DFT results

clean β-Ga2O3(010), ordered monolayer of the amine C6H7N (R-NH2 → RNH2*, R = phenyl) by BEEF-vdW on rev-vdW-DF2 geometries (remark: this kind of calculation missed its lab check) => most favourable monolayer density in terms of energy per molecule (of 1.46, 2.91 and 4.37) 1.46 molecules/nm²
clean (111) surface of aluminum, surface Al atom (bonded to 9 Al, and to Ta of the adsorbate; level with the adsorbate-free surface's top heavy atom) beside intact adsorbed TaCl5, at a coverage of 0.91/nm² by PBEsol ΔSCF on r2SCAN+rVV10 geometries (remark: its lab check passed, but had no case like this) => BE(Al 2p3/2) relative to the Fermi edge with single-line experimental calibration 72.50 eV, ΔBE(Al 2p3/2) vs. the substrate peak -0.15 eV
clean (100)-oriented TiN surface, N atom (bonded to H, and to Ti of the surface) of intact adsorbed NH, at a coverage of 0.86/nm² by RPBE ΔSCF on r2SCAN+rVV10 geometries (remark: its lab check passed, but had no case like this; a bond of the surface opens) => BE(N 1s) relative to the Fermi edge with single-line experimental calibration 395.94 eV, ΔBE(N 1s) vs. the substrate peak -1.28 eV
wurtzite AlN (#186), substitutional Zn impurity at the Al site adjacent to a substitutional O impurity at the N site, charge +1, spin 1/2, about Cs symmetry, nucleus: N with 4 Al at 1.89 Å, 2.95 Å from the atom with the most spin, mean of 2 alike by r2SCAN on HSE06 geometries => CQ(¹⁴N) 0.32 MHz, spin density integrated over the atom's Voronoi cell 0.046 electrons
Hf_Si defect 0.4 Å beneath the Sc-terminated (010) surface of ScSi, cell axes ordered c < a < b by r2SCAN+rVV10 on rescaled rev-vdW-DF2 geometries (remark: the same calculation in rev-vdW-DF2 missed its lab check on pure metals; run without spin, though it may be magnetic) => substitution energy E_sub (Hf on the Si site, elemental solid reference states) 3.52 eV
biaxially strained (+1.5%) clean Si(001)-(2×1), neutral Al atom on Si's site, 2.44 nm² surface cell by r2SCAN+rVV10 (remark: a bare dimer is flat rather than buckled in some state; on this stretched face a flat dimer may be lower) => average bond length between Al in the outermost atomic layer and its host neighbors 2.42 Å, mean Al–host bond length d_avg at a site in the second atomic layer 2.48 Å, mean Al–host bond length in the third atomic layer (between the dimer rows) 2.45 Å, mean nearest-neighbour Al–host distance in the third atomic layer, below a dimer row 2.68 Å, mean host–Al bond length for substitutional Al in the fourth atomic layer between the dimer rows 2.46 Å, mean distance from aluminum in the sixth atomic layer to its bonded host neighbours 2.44 Å
atomic Ni adsorbed on Ni-terminated δ-Ni2Si(100) (axes b < a < c) precovered with 8.6 SiCl per nm², 1.05 nm² cell by rev-vdW-DF2 (remark: the layer rearranges into a lower form than its reference) => net Bader charge of the adsorbate -0.22 e, change in work function due to adsorption -0.02 eV, top harmonic vibrational frequency of the adsorbed species 221 cm⁻¹
wurtzite GaN, substitutional Mo impurity at the Ga site, charge +1, spin 1, about C3v symmetry, nucleus: Mo with 4 N at 1.97 to 2.02 Å, part of the defect and with the most spin by r2SCAN on HSE06 geometries => spin density integrated over the atom's Voronoi cell 1.522 electrons
cleavage by aqueous HF of the W–N bond in a WO2(OH)-NHWO2OH cluster modeling the oxidized surface of tungsten nitride, 1 M etchant, 3 more waters treated explicitly, bond from the metal to the incoming group forms first by B3LYP-D4/C-PCM (remark: this method missed its lab check; the metal has fewer neighbors than in many solids, so may react far more easily than its film; the metal may hold too few waters; ωB97M-V's barriers on metals are below measured ones; forms with a further bridge, which can be much lower, were left out) => ΔG at 25 °C from the lower to the upper of the two points defining the ωB97M-V barrier 16.5 kJ mol⁻¹
Ta3N5 (amorphous), reaction Ta-N + HCl → Ta-Cl + H-N of one molecule with one Ta-N bond, one typical reaction site, bond length 2.12 Å, first shell of the attacked Ta: 6 N, of the leaving N: 4 Ta at 88°, 99° and 171° to the bond by r2SCAN+rVV10 (remark: this method missed its lab check on reaction energies; a learned potential made the glass; other bonds change too; the search is unsure in glasses with a metal; the molecule splits at another bond first; the attacked bond doesn't fully break) => energy of reaction from the separated gas molecule and glass, negative when energetically favored 1.46 eV
*IrF6 + *H → *IrF5 + *HF on Ir(100) by RPBE//rev-vdW-DF2 (remark: this method puts whole depositions too far uphill) => ΔEr (each adsorbed species calculated separately) -1.08 eV
monoclinic ZrO2, substitutional Cl impurity at the O site, O site surrounded by 3 Zr atoms averaging 2.09 Å away, m_tot(q = 0) = 1 μB, m_tot(q = -1) = 0 μB by HSE06 (remark: the host also self-traps holes; such values missed their lab check) => emission linewidth at 0 K for hole capture by the -1 charge state 0.47 eV
amorphous In-Ga-O with In:Ga = 3:1, O atom (bonded to 4 In; 3.84 Å from the defect) at interstitial H (charge +1; as a hydroxyl; nearest metals In at 2.6 Å, In at 2.6 Å, In at 2.6 Å, In at 2.8 Å and In at 3.2 Å) by r²SCAN (remark: such values missed their lab check; a learned potential made the glass; includes a lasting rearrangement of the glass; the sign means little, as η is near 1) => ¹⁷O QCC (C_Q) 3.39 MHz, asymmetry ηQ of the quadrupole coupling tensor 0.96
Mo(110) with a terrace I coverage of 0.9 nm⁻², etch step *MoI + *I → MoI2(g) (the Mo is an adatom, and takes I from the terrace), 1.12 nm² surface cell by transition-state theory on r2SCAN+rVV10 (remark: not checked against measurements; a higher saddle may lie on the way; the products lie above the transition state) => log10 k for crossing the barrier at 25 °C (k in s⁻¹) 7.5, log10 k for crossing the barrier at 250 °C (k in s⁻¹) 9.6, log10 k for crossing the barrier at 600 °C (k in s⁻¹) 10.8
diamond-cubic Ge (#227), Cr at an interstitial site, at the measured lattice, charge +1, spin 5/2, about Td symmetry, nucleus: Cr with 10 Ge at 2.57 to 2.86 Å, part of the defect and with the most spin by r2SCAN on HSE06 geometries (remark: not checked against measurements) => nuclear quadrupole coupling e²qQ/h of ⁵³Cr 0.00 MHz
HCOOH* → CHOH* + O* on Ru(0001) with 3.1 nm⁻² of preadsorbed N,N'-dimethylacetamidinate, 1.59 nm² cell, Me-amd: N,N'-dimethylacetamidinate by harmonic transition-state theory on optB88-vdW//rev-vdW-DF2 (remark: the same calculation in rev-vdW-DF2 missed its lab check on clean surfaces' barriers) => base-10 logarithm of the forward reaction rate constant in s⁻¹ at 200 °C 3.0, base-10 logarithm of the forward reaction rate constant in s⁻¹ at 300 °C 4.5, base-10 logarithm of the forward reaction rate constant in s⁻¹ at 400 °C 5.6, log10 of the reactive sticking coefficient at 300 °C, neglecting site blocking by the layer -7.0
amorphous In-Ga-Zn oxide (In:Ga:Zn = 1:4:1), O atom (bonded to 3 Ga; 3.06 Å from the defect) at an O vacancy holding one H (charge -1; as H on metal; the missing O was bonded to 1 In and 3 Ga; nearest metals Ga at 1.8 Å, Ga at 2.0 Å, In at 2.5 Å, Ga at 2.5 Å and Ga at 3.1 Å) by LAK on r2SCAN geometries (remark: such values missed their lab check; a learned potential made the glass; metals trap two of the electrons, and in HSE06 such forms are almost never as stable as charge +1) => ¹⁷O QCC (C_Q) 4.15 MHz
amorphous Ga-Zn-O with Ga:Zn = 5:1, O atom (neighbours Ga at 1.83 Å (which has 4 O), Ga at 1.90 Å (4 O), Zn at 1.95 Å (4 O)), non-defective cell, melt-quench realization 7, spectrum broadened by 1 eV, photon energies calibrated using the experimental ZnO peak by LAK with a full core hole on r2SCAN geometries (remark: such values missed their lab check; a learned potential made the glass) => photon energy at which the O K-edge absorption cross section first reaches 0.25 Mb 532.65 eV, intensity-weighted mean energy of the O K-edge absorption (528–548 eV) 538.74 eV, energy of the absorption maximum in the single-peaked O K-edge spectrum 537.7 eV
an O dangling bond (backed by three Hf) with Cl in place of the O near the interface of amorphous HfO2 on monolayer MoS2, 2.0 Å into the amorphous HfO2 from interface 1 by HSE06+D3(BJ) (remark: one site in one model; not checked against measurements) => passivation reaction energy (negative if exothermic) exchanging atoms with Cl2 molecules and O2 molecules (Fermi level at mid-gap of monolayer MoS2) -0.73 eV
FE HfO2(001) (Pca2_1) between Si-terminated MoSi2(001) plates with no voltage across them, 8 cation planes thick, tetragonal MoSi2 strained to fit the film, abrupt single-domain model, polarization counted from cubic fluorite, polarized from bottom to top, with one O moved from the film's outermost layer into the electrode at the bottom interface, one per 52 Å², neutral cell, planes counted from the interface that the polarization points away from by r2SCAN+rVV10 (remark: not checked against measurements) => local band energy relative to EF in cation plane 7, with the defect minus without -0.03 eV, local band energy relative to EF in cation plane 8, with the defect minus without -0.02 eV
an N dangling bond (backed by two Si) with added H near the interface of Si3N4 on the polar faces of Al0.25Ga0.75N, 2.6 Å into the amorphous Si3N4 from interface 2, the N face, (000-1), of Al0.25Ga0.75N against Si3N4 by HSE06 (remark: one site in one model; a lower structure may be missing; not checked against measurements) => E_pass (vs. H2 molecules, EF at Al0.25Ga0.75N midgap, exothermic if negative) -1.64 eV
2D NbOClBr (NbOI2 prototype), Cl top / Br bottom, uniform polarization reversal at fixed lattice by LDA (remark: not checked against measurements) => energy barrier for polarization switching 0.71 meV per 8-atom cell
hexagonal NbSi2 (#180), P_i migration, kick-out path (P onto the Si site, Si ejected), highest saddle for diffusion in 3D, P bonded to 4 Si and 4 Nb, with off-lattice host Si by r²SCAN => lower vibrational energy ħω of P perpendicular to the migration path (host atoms fixed) 42 meV, ħω of P (stiffer of two modes perpendicular to the path, fixed host) 48 meV
monoclinic HfO2, substitutional N impurity at the O site adjacent to a substitutional Ca impurity at the Hf site, charge-state-specific ground-state geometry by DD-r2SCAN (remark: not checked against measurements) => trace of the relaxation volume tensor for q = +2, EF at the VBM 9.5 Å3, relaxation volume for q = +2, EF at the CBM 12.0 Å3